Within HSE06 on r2SCAN geometries, an O atom (bonded to 1 Ga and 2 Zn; 3.64 Å from the defect) at an O vacancy (charge +2; the missing O was bonded to 3 Ga; nearest metals Ga at 1.8 Å, Ga at 2.2 Å, Ga at 2.5 Å, Zn at 2.9 Å and Zn at 3.8 Å) in amorphous Ga-Zn oxide (Ga:Zn = 1:1) (remark: such values missed their lab check; a learned potential made the glass; includes a lasting rearrangement of the glass) is found to have a ¹⁷O quadrupole coupling constant (C_Q) of 5.76 MHz.

An O atom (bonded to 4 In; 2.85 Å from the defect) at interstitial H (charge -1; as H on metal; nearest metals In at 1.8 Å, In at 2.6 Å, In at 2.9 Å, In at 3.0 Å and In at 3.1 Å) in amorphous In-Ga-Zn oxide (In:Ga:Zn = 10:1:1) was studied in DFT-r2SCAN (remark: such values missed their lab check; a learned potential made the glass; the structure isn't a minimum in HSE06; usually not the lowest form at this charge), where its ¹⁷O quadrupole coupling constant (C_Q) equals 3.35 MHz and its quadrupole asymmetry parameter η equals 0.56.

Within LAK on r2SCAN geometries, an O atom (bonded to 3 In and 1 Ga; 3.40 Å from the defect) at an O vacancy with one H 3.4 Å away (charge -1; as H on metal; the missing O was bonded to 1 In, 1 Ga and 2 Zn; the metals nearest to the vacant site are In at 1.4 Å, In at 2.1 Å, In at 2.1 Å, Zn at 3.0 Å and Ga at 3.4 Å) in In-Ga-Zn oxide (amorphous, 4:2:3 metal atomic ratio) (remark: such values missed their lab check; a learned potential made the glass; metals trap two of the electrons, and in HSE06 such forms are almost never as stable as charge +1; the sign means little, as η is near 1) is found to have a ¹⁷O quadrupole coupling constant (C_Q) of -1.38 MHz.

An O atom (bonded to 2 Ga and 1 Zn; 3.73 Å from the defect) at interstitial H (charge +1; as a hydroxyl; nearest metals Ga at 2.4 Å, In at 2.5 Å, Ga at 2.5 Å, Ga at 2.8 Å and Ga at 3.0 Å) in In-Ga-Zn oxide (amorphous, 2:3:1 metal atomic ratio) was studied in DFT-r2SCAN (remark: such values missed their lab check; a learned potential made the glass; includes a lasting rearrangement of the glass), where its ¹⁷O quadrupole coupling constant (C_Q) equals 5.92 MHz and its quadrupole asymmetry parameter η equals 0.39.

Within DFT-r2SCAN, an O atom (bonded to 2 In and 2 Zn; 3.10 Å from the defect) at an O vacancy with one H 2.3 Å away (charge +1; as H on metal; the missing O was bonded to 1 In, 1 Ga and 1 Zn; the metals nearest to the vacant site are In at 2.1 Å, Zn at 2.4 Å, Ga at 3.3 Å, In at 3.5 Å and Zn at 3.7 Å) in InGaZnO₄ (amorphous, low density, 5.24 g/cm³) (remark: such values missed their lab check; a learned potential made the glass; includes a lasting rearrangement of the glass) is found to have a ¹⁷O quadrupole coupling constant (C_Q) of -2.33 MHz and a quadrupole asymmetry parameter η of 0.56.

An O atom (bonded to 2 In, 1 Ga and 1 Zn; 3.05 Å from the defect) at an O vacancy holding one H (charge +1; as H on metal; the missing O was bonded to 1 In and 2 Ga; nearest metals Ga at 1.7 Å, Ga at 2.1 Å, In at 2.5 Å, Ga at 3.0 Å and Zn at 3.6 Å) in In-Ga-Zn oxide (amorphous, 3:2:1 metal atomic ratio) was studied in DFT-r2SCAN (remark: such values missed their lab check; a learned potential made the glass; the sign means little, as η is near 1), where its ¹⁷O quadrupole coupling constant (C_Q) equals 1.97 MHz and its quadrupole asymmetry parameter η equals 0.91.

An O atom (bonded to 4 Zn; 2.87 Å from the defect) at an O vacancy (charge 0; the missing O was bonded to 4 Zn; nearest metals Zn at 1.6 Å, Zn at 1.7 Å, Zn at 1.7 Å, Zn at 2.0 Å and Zn at 3.1 Å) in Ga-Zn-O in the amorphous phase (Ga:Zn at. ratio 1:5) was studied in DFT-r2SCAN (remark: such values missed their lab check; a learned potential made the glass), where its ¹⁷O quadrupole coupling constant (C_Q) equals 2.64 MHz and its quadrupole asymmetry parameter η equals 0.15.

An O atom (bonded to 1 Ga and 3 Zn; 3.12 Å from the defect) at an O vacancy with one H 4.0 Å away (charge -1; as H on metal; the missing O was bonded to 1 Ga and 2 Zn; the metals nearest to the vacant site are Zn at 1.4 Å, Zn at 1.7 Å, Ga at 2.1 Å, Ga at 3.1 Å and Zn at 3.2 Å) in amorphous Ga-Zn oxide (Ga:Zn = 1:2) was studied in DFT-r2SCAN (remark: such values missed their lab check; a learned potential made the glass; metals trap two of the electrons, and in HSE06 such forms are almost never as stable as charge +1), where its ¹⁷O quadrupole coupling constant (C_Q) equals -2.70 MHz and its quadrupole asymmetry parameter η equals 0.75.

An O atom (bonded to 2 In and 2 Zn; to 1 In and 3 Zn without the defect; 2.58 Å from the defect) at an O vacancy holding one H (charge +1; as H on metal; the missing O was bonded to 1 In and 2 Zn; nearest metals Zn at 1.9 Å, Zn at 2.0 Å, In at 2.3 Å, Zn at 2.8 Å and Zn at 3.1 Å) in In-Ga-Zn oxide (amorphous, 5:1:6 metal atomic ratio) was studied in HSE06 on r2SCAN geometries (remark: such values missed their lab check; a learned potential made the glass; includes a lasting rearrangement of the glass), where its ¹⁷O quadrupole coupling constant (C_Q) equals 1.46 MHz.

An O atom (bonded to 3 Ga; 3.56 Å from the defect) at an O vacancy holding two H (charge +2; as one H on metal and a hydroxyl; the missing O was bonded to 3 Ga; nearest metals Ga at 1.7 Å, Ga at 2.1 Å, Ga at 2.9 Å, Ga at 3.3 Å and Ga at 3.4 Å) in am-Ga₂O₃ was studied in LAK on r2SCAN geometries (remark: such values missed their lab check; a learned potential made the glass), where its ¹⁷O quadrupole coupling constant (C_Q) equals -5.08 MHz.

An O atom (bonded to 4 In; to 3 In without the defect; 3.70 Å from the defect) at interstitial H (charge -1; as H on metal; nearest metals In at 1.8 Å, In at 2.1 Å, In at 2.3 Å, In at 2.8 Å and In at 3.5 Å) in In-Ga-O in the amorphous phase (In:Ga at. ratio 3:1) was studied in LAK on r2SCAN geometries (remark: such values missed their lab check; a learned potential made the glass; usually not the lowest form at this charge), where its ¹⁷O quadrupole coupling constant (C_Q) equals -2.46 MHz.

Within LAK on r2SCAN geometries, an O atom (bonded to 1 In and 3 Ga; 2.63 Å from the defect) at an O vacancy holding one H (charge +1; as H on metal; the missing O was bonded to 2 In and 2 Ga; nearest metals Ga at 2.1 Å, In at 2.2 Å, Ga at 2.4 Å, In at 2.9 Å and In at 3.4 Å) in amorphous In-Ga oxide (In:Ga = 1:1) (remark: such values missed their lab check; a learned potential made the glass; the structure isn't a minimum in HSE06) is found to have a ¹⁷O quadrupole coupling constant (C_Q) of 2.21 MHz.